Computed values

Within MACE-MPA-0 (machine-learned potential), rhombohedral BiCu3S3 (R-3) is found to have an elastic modulus C44 of 15.47 GPa, a polycrystalline Poisson's ratio ν (Hill average) of 0.348, an aggregate compressional wave velocity VP of 3.413 km s⁻¹, a transverse elastic wave velocity in the polycrystal of 1.647 km s⁻¹ and an elastic Debye temperature θD of 205.9 K.
Within PET-OMAD-S (machine-learned potential), rhombohedral Ta2Zr2C3Si (R3m) is found to have an elastic modulus C44 of 81.31 GPa, a polycrystalline Poisson's ratio ν (Hill average) of 0.303, an aggregate compressional wave velocity VP of 5.797 km s⁻¹, a transverse elastic wave velocity in the polycrystal of 3.084 km s⁻¹ and an elastic Debye temperature θD of 433.3 K.
Within SevenNet-l3i5 (machine-learned potential), Sr2HfRuO6 (P4/mmm) is found to have an elastic modulus C44 of 67.08 GPa.
4H-SiC (initially P63mc) was studied in PET-OMAD-S (machine-learned potential), where its elastic modulus C44 equals 149.3 GPa. When it is measured, the C44 is 169 GPa (hexagonal (4H, 6H), single crystal, one value given for both 4H and 6H).
InGaAlSb3 (P3m1) was studied in PBE (remark: doubtful), where its elastic modulus C44 equals 22.23 GPa, its polycrystalline Poisson's ratio ν (Hill average) equals 0.271, its empirical Vickers hardness estimate equals 3.467 GPa, its aggregate compressional wave velocity VP equals 3.861 km s⁻¹, its transverse elastic wave velocity in the polycrystal equals 2.164 km s⁻¹ and its elastic Debye temperature θD equals 224.6 K.
tetragonal Sr2TiNbO6 (P4/mmm) was studied in SevenNet-0 (machine-learned potential), where its elastic modulus C44 equals 67.21 GPa.
trigonal MgCd5S3Se3 (P3m1) was studied in PET-MAD-S 1.6 (machine-learned potential), where its elastic modulus C44 equals 13.58 GPa, its polycrystalline Poisson's ratio ν (Hill average) equals 0.365, its aggregate compressional wave velocity VP equals 3.957 km s⁻¹, its transverse elastic wave velocity in the polycrystal equals 1.822 km s⁻¹ and its elastic Debye temperature θD equals 204.8 K.
trigonal ordered HgSe0.75Te0.25 (P3m1) was studied in Stillinger-Weber (force field), where its elastic modulus C44 equals 15.70 GPa.
Ti3AlB2 (P63/mmc) was studied in PET-MAD-S 1.6 (machine-learned potential), where its elastic modulus C44 equals 92.74 GPa.
rhombohedral MnZnHf2O6 (R3) was studied in PET-OMat-S (machine-learned potential), where its elastic modulus C44 equals 29.29 GPa, its polycrystalline Poisson's ratio ν (Hill average) equals 0.361, its aggregate compressional wave velocity VP equals 5.105 km s⁻¹, its transverse elastic wave velocity in the polycrystal equals 2.378 km s⁻¹ and its elastic Debye temperature θD equals 346.4 K.
Within rigid-ion Morse (force field), MgNiTi2O6 (R3) is found to have an elastic modulus C44 of 58.74 GPa, a polycrystalline Poisson's ratio ν (Hill average) of 0.294, an aggregate compressional wave velocity VP of 7.986 km s⁻¹, a transverse elastic wave velocity in the polycrystal of 4.315 km s⁻¹ and an elastic Debye temperature θD of 655.2 K.
tetragonal CoPtNi6 (P4/mmm) was studied in SevenNet-l3i5 (machine-learned potential), where its elastic modulus C44 equals 110.6 GPa.
hexagonal Ir2GaPb (P-6m2) was studied in PET-OMAD-S (machine-learned potential), where its elastic modulus C44 equals 87.31 GPa and its polycrystalline Poisson's ratio ν (Hill average) equals 0.398.
Within PBEsol, tetragonal ordered Mg0.6Zn0.4Se (I4/mmm) is found to have an elastic modulus C44 of 41.38 GPa, a polycrystalline Poisson's ratio ν (Hill average) of 0.245, an aggregate compressional wave velocity VP of 5.026 km s⁻¹, a transverse elastic wave velocity in the polycrystal of 2.921 km s⁻¹ and an elastic Debye temperature θD of 358.5 K.
tetragonal ordered Sn0.25Si0.25Ge0.5 (P-4m2) was studied in PET-OMAD-S (machine-learned potential), where its elastic modulus C44 equals 35.88 GPa.
Within MACE-MPA-0 (machine-learned potential), hexagonal Nb5C6 (P63/mcm) is found to have an elastic modulus C44 of 115.7 GPa.